La4AsO2 (space group No. 143) by r2SCAN+rVV10 => largest atomic moment 0.13 μB, magnetisation 0.01 T, size of the spin polarisation at Fermi level 9 %, lead of parallel spins over the best other order 20 meV per magnetic atom
V3Fe5Zn2 (space group No. 99) by DFT (r2SCAN) => largest atomic moment 2.85 μB, magnetisation 0.58 T, size of the spin polarisation at Fermi level 17 %
Cr(OH)Cl2·H2O (space group No. 80) by r2SCAN+U => largest atomic moment 2.44 μB, magnetisation 0.28 T, lead of parallel spins over the best other order 1 meV per magnetic atom
Li2CoP4O12 (space group P-1) by hybrid DFT (HSE06) => largest atomic moment 2.66 μB, magnetisation 0.00 T, lead of parallel spins over the best other order -1 meV per magnetic atom